{"compound": "CHCHO* → HCO* + CH* on Rh(100)", "method": "harmonic transition-state theory on RPBE//rev-vdW-DF2", "log10 kf(200 °C) in s⁻¹": 2.7, "log10 kf(300 °C) in s⁻¹": 4.6, "log10 kf(400 °C) in s⁻¹": 5.9, "base-10 logarithm of the per-site reverse rate constant in s⁻¹ at 300 °C and unit coverages": -1.8}
{"compound": "dissociation of adsorbed Cp2MoH2 into adsorbed CpMoH2 and Cp on the Mo(110) surface bearing 4.6 H per square nanometre", "system": "simulation cell of 1.75 nm² in the surface plane", "method": "harmonic transition-state theory on RPBE//rev-vdW-DF2", "remark": "an adsorbate's ring lies on the surface, and has nearly left its metal; may be too fast, as any rise to the separated fragments isn't counted", "log10 kf(200 °C) in s⁻¹": 11.5, "log10 kf(300 °C) in s⁻¹": 11.7, "log10 kf(400 °C) in s⁻¹": 11.9}
{"compound": "surface step Ni(CH2CHCH2)2(ads) → Ni(CH2CHCH2)(ads) + CH2CHCH2(ads) on Ni/Si-terminated NiSi(111) with a preadsorbed N(CH3)2 coverage of 2.6 nm⁻²", "system": "simulation cell of 1.16 nm² in the surface plane", "method": "harmonic transition-state theory on RPBE//rev-vdW-DF2", "remark": "the layer rearranges into a higher form than its reference, and a lower one may exist; no saddle was found on the path; may be too fast, as any rise to the separated fragments isn't counted; the reactant is unbound in this method, so this means little", "log10 kf(200 °C) in s⁻¹": 8.3, "log10 kf(300 °C) in s⁻¹": 9.1, "log10 kf(400 °C) in s⁻¹": 9.7}
{"compound": "the reaction Ir(C2H4)2(Cp)* → Ir(cyclo[CCHCHCHCH])(C2H4)2* + H* on Ir(111) precovered with 1.2 (Cp) per nm²", "system": "1.61 nm² cell", "method": "harmonic transition-state theory on RPBE//rev-vdW-DF2", "remark": "may be too fast, as any rise to the separated fragments isn't counted; the reactant is unbound in this method, so this means little", "log10 kf(200 °C) in s⁻¹": 7.5, "log10 kf(300 °C) in s⁻¹": 8.3, "log10 kf(400 °C) in s⁻¹": 8.9}
{"compound": "the reaction AlCl3* → AlCl2* + Cl* on Al-terminated NiAl(100)", "method": "harmonic transition-state theory on optB88-vdW//rev-vdW-DF2", "remark": "the same calculation in rev-vdW-DF2 missed its lab check on barriers", "log10 kf(200 °C) in s⁻¹": 10.3, "log10 kf(300 °C) in s⁻¹": 10.8, "log10 kf(400 °C) in s⁻¹": 11.2, "base-10 logarithm of the per-site reverse rate constant in s⁻¹ at 300 °C and unit coverages": 10.6, "log10 of the reaction probability per incident gas molecule at 300 °C": 0.0}
{"compound": "the reaction AlH(CH3)* → AlH* + CH3* on Al/Cu-terminated η2-CuAl(001) (axes b < c < a)", "method": "harmonic transition-state theory on RPBE//rev-vdW-DF2", "remark": "the barrier may be too low, as DFT didn't follow the whole path", "log10 kf(200 °C) in s⁻¹": 1.7, "log10 kf(300 °C) in s⁻¹": 3.6, "log10 kf(400 °C) in s⁻¹": 4.8, "base-10 logarithm of the per-site reverse rate constant in s⁻¹ at 300 °C and unit coverages": 5.2}
{"compound": "chlorine transfer to the surface (SiCl4* → SiCl3* + Cl*) on tetragonal WSi2(112) with Si termination and an initial Si adatom density of 14.5 nm⁻²", "system": "simulation cell of 1.24 nm² in the surface plane", "method": "harmonic transition-state theory on rev-vdW-DF2", "remark": "this method missed its lab check on clean surfaces' barriers; an adsorbed state may be short-lived; the search may have missed a lower arrangement of the layer; the saddle is mainly another motion than the bond's breaking", "log10 kf(200 °C) in s⁻¹": 7.8, "log10 kf(300 °C) in s⁻¹": 8.6, "log10 kf(400 °C) in s⁻¹": 9.1}
{"compound": "formation of AlCl* and CH3CH(CH2)CH3* from Al(CH3CH(CH2)CH3)Cl* on the Ni2Al3(10-11) surface terminated by aluminum", "method": "harmonic transition-state theory on RPBE//rev-vdW-DF2", "remark": "the barrier may be too low, as DFT didn't follow the whole path", "log10 kf(200 °C) in s⁻¹": 7.1, "log10 kf(300 °C) in s⁻¹": 8.0, "log10 kf(400 °C) in s⁻¹": 8.7, "base-10 logarithm of the per-site reverse rate constant in s⁻¹ at 300 °C and unit coverages": 2.7}
{"compound": "the reaction Co(acac)3* → Co(acac)2* + acac* on Co/Si-terminated CoSi(100) precovered with 14.1 Si per nm²", "system": "1.56 nm² cell, acac: acetylacetonate", "method": "harmonic transition-state theory on r2SCAN+rVV10//rev-vdW-DF2", "remark": "the same calculation in rev-vdW-DF2 missed its lab check on clean surfaces' barriers; the surface itself rearranges; the energy of spin polarization is rev-vdW-DF2's; the slab's lower magnetic state isn't used; may be too fast, as any rise to the separated fragments isn't counted", "log10 kf(200 °C) in s⁻¹": 10.4, "log10 kf(300 °C) in s⁻¹": 11.3, "log10 kf(400 °C) in s⁻¹": 12.0}
{"compound": "reaction Ru(CH2CHCHCH2)(PhEt)* → Ru(CH2CHCHCH2)* + PhEt* on Ru(0001) precovered with 10.1 H per nm²", "system": "1.59 nm² cell, PhEt: ethylbenzene", "method": "harmonic transition-state theory on rev-vdW-DF2", "remark": "this method missed its lab check on clean surfaces' barriers; an adsorbate's ring lies on the surface, and has nearly left its metal; the search may have missed a lower arrangement of the layer; may be too fast, as any rise to the separated fragments isn't counted", "log10 kf(200 °C) in s⁻¹": 11.7, "log10 kf(300 °C) in s⁻¹": 12.0, "log10 kf(400 °C) in s⁻¹": 12.3}
{"compound": "the reaction Sc(Me-amd)Cp2* → Sc(cyclo[CCHCHCHCH])(Me-amd)(Cp)* + H* on Sc/Si-terminated ScSi(010) (axes c < a < b)", "system": "Me-amd: N,N'-dimethylacetamidinate", "method": "harmonic transition-state theory on rev-vdW-DF2", "remark": "this method missed its lab check on barriers; an adsorbate's ring lies on the surface, and has nearly left its metal", "log10 kf(200 °C) in s⁻¹": 5.0, "log10 kf(300 °C) in s⁻¹": 6.5, "log10 kf(400 °C) in s⁻¹": 7.5, "base-10 logarithm of the per-site reverse rate constant in s⁻¹ at 300 °C and unit coverages": 3.0}
{"compound": "bond-breaking step SiBrCH3* → CH3* + SiBr* on C54-TiSi2(131) (a < b < c) terminated in Si/Ti", "method": "harmonic transition-state theory on RPBE//rev-vdW-DF2", "remark": "the saddle has no imaginary mode on a rigid slab; the barrier may be too low, as DFT didn't follow the whole path", "log10 kf(200 °C) in s⁻¹": 0.5, "log10 kf(300 °C) in s⁻¹": 2.6, "log10 kf(400 °C) in s⁻¹": 4.1, "base-10 logarithm of the per-site reverse rate constant in s⁻¹ at 300 °C and unit coverages": 8.9}
{"compound": "dissociation of adsorbed MoF5 into MoF4* and F* on Si-terminated MoSi2(112) (tetragonal phase) bearing 6.5 CH3 per nm²", "system": "simulation cell of 1.24 nm² in the surface plane", "method": "harmonic transition-state theory on optB88-vdW//rev-vdW-DF2", "remark": "the same calculation in rev-vdW-DF2 missed its lab check on clean surfaces' barriers; the surface itself rearranges; the layer rearranges into a higher form than its reference, and a lower one may exist; the layer has a lower arrangement that the search missed; the saddle has no imaginary mode on a rigid slab; may include a further rebuilding of the surface; may be too fast, as any rise to the separated fragments isn't counted", "log10 kf(200 °C) in s⁻¹": 9.3, "log10 kf(300 °C) in s⁻¹": 9.8, "log10 kf(400 °C) in s⁻¹": 10.2}
{"compound": "*Zr(C2H5)F3 + *H → *ZrF3 + *C2H6 on ZrAl3(110) (D0₂₃, Al-terminated)", "method": "harmonic transition-state theory on RPBE//rev-vdW-DF2", "remark": "the saddle is only one stage's, and another may be higher; DFT didn't follow the whole path", "log₁₀(k1/s⁻¹), forward step, per site with θ = 1 for each adsorbed reactant, T = 200 °C": 7.1, "log₁₀(k1/s⁻¹), forward step, per site with θ = 1 for each adsorbed reactant, T = 300 °C": 8.2, "log₁₀(k1/s⁻¹), forward step, per site with θ = 1 for each adsorbed reactant, T = 400 °C": 9.0, "base-10 logarithm of the per-site reverse rate constant in s⁻¹ at 300 °C and unit coverages": 4.8}
{"compound": "the reaction SiBr2(CH3)2* → SiBr2CH3* + CH3* on W(110)", "method": "harmonic transition-state theory on RPBE//rev-vdW-DF2", "remark": "the path may rise further; only an estimate, as no saddle converged; further bonds break past the saddle; the reactant is unbound in this method, so this means little", "log10 kf(200 °C) in s⁻¹": 4.8, "log10 kf(300 °C) in s⁻¹": 6.1, "log10 kf(400 °C) in s⁻¹": 7.0}
{"compound": "the reaction cyclo[C(O)CCHCH2CHCCH2CH2]* → CCHCH2CHCCH2CH2CO* on Pt(111)", "method": "harmonic transition-state theory on optB88-vdW//rev-vdW-DF2", "remark": "the same calculation in rev-vdW-DF2 missed its lab check on barriers", "log10 kf(200 °C) in s⁻¹": 2.6, "log10 kf(300 °C) in s⁻¹": 4.5, "log10 kf(400 °C) in s⁻¹": 5.8, "base-10 logarithm of the reverse reaction rate constant in s⁻¹ at 300 °C": -2.5}